Simulation summary

crystal, symmetry, case, functional, remark, result, measured
CsKTl₂O₂, P-1, -, PBEsol+D3(BJ), doubtful: it includes the strain energy of another functional's geometry, ΔE_mix vs. C2/m KTlO and C2/m CsTlO 16.51 meV atom⁻¹, -
Sb (antimony), -, "(0001)-oriented film, about 7 Å thick, with As for the outermost Sb", LDA+SOC, -, density of states within about 0.2 eV of the Fermi energy 0.182 states/eV per atom, -
YB12, Fm-3m, -, DFT (LDA), doubtful, density of states within about 0.4 eV of the Fermi energy 0.077 states/eV per atom, -
GaAl₄P₃As₂, Cm, "neutral aluminum-site vacancy (next to 2 As and 2 P), 30-atom cell", DFT-PBE, "doubtful: the moment doesn't fit the electron count, so bands are partly filled on this k-mesh", net magnetic moment of the simulation cell (spin only) 0.659 Bohr magnetons; maximum local spin moment 0.097 Bohr magnetons, -
NiGa₂S₄ (nickel gallium sulfide), -, "neutral sulfur-site vacancy (4-fold site) in a sheet, 28-atom cell, from the pure elements", SevenNet-0 (machine-learned potential), -, ΔEf 0.75 eV, -
D019 Fe₃Ge(0001), P6₃/mmc, 8.3 Å film, DFT (LDA), -, electron work function 5.03 eV, -
Ni₃Pt₅GeSi₃, Pm, -, DFT-PBE, -, volumetric mass density 12.69 g/cm³; ⟨dNN⟩ 2.365 Å; lattice parameter along the a axis 6.260 Å; b lattice parameter 3.636 Å; c lattice constant 7.525 Å; conventional unit-cell parameter β 90.76 degrees, -
HfTaC₂(11-20), R-3m, 9.6 Å film, DFT-PBEsol, -, E_surf 3.82 J m-2, -
A15 Nb3Sn, Pm-3n, "neutral Sn vacancy, 32-atom cell", DFT-PBEsol, -, density of states within about 0.4 eV of the Fermi energy 1.182 states/eV per atom, -
InScN₂, P3m1, "neutral nitrogen-site vacancy (next to 1 In and 3 Sc), under -1% of biaxial strain in the (0001) plane, 36-atom cell", DFT-PBEsol, "doubtful: the moment doesn't fit the electron count, so bands are partly filled on this k-mesh", net magnetic moment of the simulation cell (spin only) 0.777 Bohr magnetons; maximum local spin moment 0.065 Bohr magnetons, -
InAlN2, I-42d, "(110) surface, 6.7 Å film", DFT-PBE, -, ⟨dNN⟩ 1.914 Å; extent of the slab's atomic coordinates along the surface normal 5.389 Å; shortest interatomic distance d_min 1.808 Å, -
TaMoS₂Se₂, P3m1, -, DFT-PBE, doubtful, density of states within about 0.4 eV of the Fermi energy 0.353 states/eV per atom, -
Hf₂SnGeO₈, Immm, "hafnium-site tantalum, 1 in 6", PET-OMAD-S (machine-learned potential), -, ΔE_sub 1.74 eV, -
Ti2NbAl5, Pmm2, "neutral Ti vacancy (next to 10 Al and 2 Ti), 32-atom cell", DFT-PBEsol, -, density of states within about 0.4 eV of the Fermi energy 0.576 states/eV per atom, -
ZrSiO4, F-43m, "(110) surface, 8.8 Å film", DFT-PBEsol, -, electron affinity (EA) 4.79 eV, -
Ge₃Si₃N₈, P-6, "neutral silicon on the germanium site, 28-atom cell, from the pure elements", DFT-PBEsol, -, ΔEf -2.43 eV, -
zinc-blende HgSe, F-43m, "(110) surface, 13.0 Å film", hybrid DFT (HSE06), -, ionisation energy 5.76 eV, HgSe (F-43m): ionisation energy 5.8 eV (photoelectric threshold)
LuGaB₄, Cmmm, -, vdW-DF-C09, doubtful, density of states within about 0.4 eV of the Fermi energy 0.126 states/eV per atom, -
BaSi (barium monosilicide), Cmcm, "(001)-oriented surface, 6.1 Å film", DFT-PBE, -, calculated energy gap 0.00 eV, -
Mo3SnTe8, Pm, "sheet, 2 layers", r²SCAN+rVV10, -, density of states within about 0.2 eV of the Fermi energy 0.412 states/eV per atom, -
Ge₂Si₃(001), C2/m, "16.1 Å film, hydrogen-capped", DFT-PBEsol, -, ionisation energy 4.71 eV, -
RbCuTe(100), P4/nmm, 11.8 Å film, DFT-PBE, -, ionisation energy 2.83 eV, -
WGeSi(110), I4mm, 13.8 Å film, rev-vdW-DF2, -, E_surf 2.19 J m-2, -
BiSb (bismuth antimonide), R3m, "(11-20)-oriented surface, 13.3 Å film", HSEsol, -, electron affinity (EA) 4.30 eV, -
LaLuO₃ (lanthanum lutetium oxide), P3m1, "lutetium-site calcium, 1 in 6", SevenNet-0 (machine-learned potential), -, ΔE_sub 2.91 eV, -
PbCaH4, Pmn21, "(100) surface, 7.2 Å film", PET-OMAD-S (machine-learned potential), -, E_surf 0.34 J m-2, -
Sn₄Se₅S₃, Cm, "atomically thin sheet, 2 layers", PBE+D3(BJ), -, ⟨dNN⟩ 2.650 Å; separation of the outermost nuclei along the surface normal 9.202 Å; average interlayer spacing 5.966 Å, -
Si₄Ge₃Sn, P3m1, "neutral silicon-site vacancy (next to 1 Ge and 3 Sn), 32-atom cell", GFN1-xTB (tight binding), -, density of states within about 0.4 eV of the Fermi energy 0.300 states/eV per atom, -
Co₃ZnSi₅(11-20), P3m1, 3.8 Å film, DFT-PBE, -, density of states within about 0.2 eV of the Fermi energy 0.703 states/eV per atom, -
Pb₂Si₄C₃Ge₃, Cm, -, PET-OMat-S (machine-learned potential), -, enthalpy of formation 0.45 eV per atom, -
indium antimonide-I(110), -, 18.8 Å film, DFT (r2SCAN), doubtful: it includes the strain energy of another functional's geometry, E_surf 0.44 J m-2, -
CdZn₂Se₃, P3m1, "selenium-site bismuth (next to 3 Cd and 1 Zn), 1 in 12", PET-OMat-S (machine-learned potential), -, ΔE_sub 2.62 eV, -